DFT results

Au2AsPO8 in C2
functional: DFT-HSE06
heat of formation: -1.06 eV per atom

Al3Ga3P2As4 in Pmm2
functional: revTPSS
heat of formation: -0.41 eV per atom

lanthanum iridium platinum silicide (LaIrPtSi2) in P4/nmm
functional: DFT-PBEsol
heat of formation: -1.16 eV per atom

silver bismuth zirconium sulfide (Ag3Bi3ZrS8) in R-3m
functional: DFT-HSE06
heat of formation: -0.55 eV per atom

Pt-Ag compound Pt3Ag in R-3m
functional: DFT-PBEsol
heat of formation: 0.00 eV per atom

Pt5Se4 in P21/c
functional: PET-MAD-S 1.6 (machine-learned potential)
heat of formation: -0.37 eV per atom
expt.: formation enthalpy = -241.67 kJ/mol

HP2-SiS2
functional: DFT-PBEsol
heat of formation: -0.67 eV per atom
expt.: SiS2 (Ibam): formation enthalpy = -250.6 kJ/mol (298 K)

Co-Pt compound CoPt2 in I4/mmm
functional: r²SCAN+rVV10
remark: doubtful: it includes the strain energy of another functional's geometry
heat of formation: -0.16 eV per atom